Within PET-MAD-S 1.6+D3(BJ) (machine-learned potential), triclinic K<sub>4</sub>In<sub>4</sub>AsP<sub>3</sub> [P1, triclinic] is found to have a heat of formation of -0.56 eV per atom. Within DFT (PBEsol), the (10-10) surface of NbMoCo4 [P-3m1] (8.1 Å film) is found to have a density of electronic states g(E) within roughly 0.2 eV on either side of the Fermi level of 1.363 states/eV per atom and a degree of spin polarisation around E<sub>F</sub> of -5.13 %. TiAuIn2 [P4/mmm] was studied in DFT (PBEsol), where its V/N equals 18.7 Å3/atom. Within DFT (PBEsol), tetragonal Ni<sub>4</sub>Au<sub>3</sub>(100) [I4/mmm, tetragonal] (d<sub>slab</sub> = 4.1 Å) is found to have a work function Φ of 4.76 eV. Al<sub>Ga</sub> (site 1 of 2) in trigonal Ti<sub>8</sub>Ga<sub>4</sub>CN<sub>3</sub> [P-3m1, trigonal] (8.33% Al-doped) was studied in LAK, where its density of electronic states g(E) within roughly 0.4 eV on either side of the Fermi level equals 0.396 states/eV per atom. Within DFT (PBEsol), tetragonal V<sub>4</sub>MnAl [P4/mmm, tetragonal] is found to have an incompressibility of 193 GPa. A neutral Al vacancy (next to 1 As and 3 P) in GaAl3P2As2 [P3m1] (32-atom cell) was studied in DSH (remark: doubtful), where its total magnetic moment per cell equals 0.500 μ_B and its maximum spin magnetic moment on a single atom equals 0.048 μ_B. tetragonal LaCu<sub>2</sub>InGe(100) [P4/nmm, tetragonal] (d<sub>slab</sub> = 4.3 Å) was studied in DFT (PBEsol), where its density of electronic states g(E) within roughly 0.2 eV on either side of the Fermi level equals 0.906 states/eV per atom. Al<sub>i</sub><sup>×</sup> in trigonal Ir<sub>2</sub>Al<sub>3</sub> [P-3m1, trigonal] (45 atoms per supercell) was studied in DFT (r2SCAN), where its largest host-atom relaxation distance equals 0.283 Å. Within TASK, orthorhombic Al<sub>3</sub>PAs<sub>2</sub> [Cmc2<sub>1</sub>, orthorhombic] (remark: doubtful) is found to have a CBM effective mass of 0.31 m_e. The (100) surface of ScIn3GaN5 [Imm2] (3.4 Å film) was studied in DFT (PBEsol) (remark: doubtful: the cells may differ in a second way, such as a distortion that only some of them made, so their differences needn't come from the stated change), where its γ<sub>surf</sub> equals 1.07 J m-2. Within PBEsol+DMFT, tetragonal Co<sub>5</sub>Pt<sub>2</sub>Pd [I4/mmm, tetragonal] is found to have a largest persistent d-electron local moment in the paramagnet of 1.587 μ_B and a largest instantaneous d-shell magnetic moment of 1.909 μ_B.